We ran r²SCAN+rVV10 on a single Co adatom on Mo(110) with Cu in a quarter of its top layer (remark: not checked against measurements; a lower route may have been missed; functionals disagree on its spin; the added element's arrangement is assumed) and found that its adatom–surface atom exchange barrier, Eex is 0.970 eV.

We ran DFT-PBEsol on a single Mo adatom on one layer of pseudomorphic Ru on Ta(110) (remark: not checked against measurements; the adatom is metastable, as it's lower once it enters or rearranges the surface; it may sink or react before it hops; the clean slab's structure differs between functionals; the added element's arrangement is assumed) and found that its adatom–surface atom exchange barrier, Eex is 0.573 eV.

We ran RPBE on a single W adatom on Cu(100) with Ru in a quarter of its top layer (remark: not checked against measurements; the adatom is metastable, as it's lower once it enters or rearranges the surface; the slab's magnetism may be an artefact; the added element's arrangement is assumed) and found that its adatom–surface atom exchange barrier, Eex is 0.307 eV.